r2SCAN meta-GGA predicts that CdNaAs [F-43m] has a calculated density of 4.97 g/cc, a signed distance to the hull of all other phases (positive above) of 28 meV/atom and a cohesive energy per atom of 2.15 eV/atom.

r²SCAN+U gives Cu2NiSiO5 [C2/m] a calculated density of 4.81 g/cc and a signed distance to the hull of all other phases (positive above) of 25 meV/atom.

r2SCAN meta-GGA gives La2Hf2O7 (lanthanum hafnate) [Cmc21] a calculated density of 7.75 g/cc, a signed distance to the hull of all other phases (positive above) of 64 meV/atom and a cohesive energy per atom of 7.48 eV/atom. As measured, La2Hf2O7 (pyrochlore, Fd-3m) has a density of 7.84 g/cm³.

r2SCAN meta-GGA predicts that Ni3Sc2Ge4 [Cmce] has a calculated density of 7.00 g/cc, a signed distance to the hull of all other phases (positive above) of 40 meV/atom, a cohesive energy per atom of 4.77 eV/atom and an electronic DOS g(E_F) of 0.52 per eV per atom.

r2SCAN meta-GGA gives IrNiZr [Imma] a calculated density of 12.43 g/cc, a signed distance to the hull of all other phases (positive above) of 42 meV/atom, a cohesive energy per atom of 6.49 eV/atom and an electronic DOS g(E_F) of 1.05 per eV per atom.

r²SCAN+rVV10 gives AgRbTe [P63/mmc] a calculated density of 5.32 g/cc, a signed distance to the hull of all other phases (positive above) of -41 meV/atom and a cohesive energy per atom of 2.91 eV/atom.

r2SCAN meta-GGA gives Ni3Sr4C5 [C2/m] a calculated density of 4.59 g/cc, a signed distance to the hull of all other phases (positive above) of -26 meV/atom, a cohesive energy per atom of 5.12 eV/atom and an electronic DOS g(E_F) of 0.21 per eV per atom.

r2SCAN meta-GGA predicts that Fe12Li2P7 [P-6] has a calculated density of 5.94 g/cc, a signed distance to the hull of all other phases (positive above) of 17 meV/atom, a cohesive energy per atom of 4.33 eV/atom and an electronic DOS g(E_F) of 0.39 per eV per atom.